Within HSE06, P on Ge's site in alpha-GeSe (Pnma) is found to have a shortest P–Se bond length, q = +1 of 2.28 Å, an off-center displacement of P (charge state +1) of 0.41 Å, a shortest P–Se bond length, q = -1 of 2.28 Å and an off-center displacement of P (charge state -1) of 0.78 Å.
P on As's site in As2Se3 (C2/m) (on the 4i site with 3 Se neighbours at a mean 2.47 Å) was studied in DD-RSH-CAM (remark: this charge state isn't settled), where its shortest P–Se bond length, q = 0 equals 2.27 Å, its off-center displacement of P (charge state 0) equals 0.12 Å, its shortest P–Se bond length, q = -2 equals 2.28 Å, its off-center displacement of P (charge state -2) equals 0.70 Å, its shortest P–Se bond length, q = -4 equals 2.26 Å and its off-center displacement of P (charge state -4) equals 0.71 Å.